Simulation summary

When a defect pair of an As-for-Te substitution and an interstitial H atom in CdTe (cadmium(II) telluride) (charge 0, atom: Cd with 1 As at 2.62 Å and 3 Te at 2.86 to 2.87 Å, 2.6 Å from the defect) is calculated with r2SCAN ΔSCF (remark: such values missed their lab check, which had only other elements), the ΔBE(Cd 3d) vs. defect-free bulk is -0.19 eV, the initial-state contribution to the Cd 3d core-level shift relative to the perfect crystal is -0.17 eV and the ΔEB(Cd 3d) due to final-state effects (vs. the pristine host) is -0.02 eV.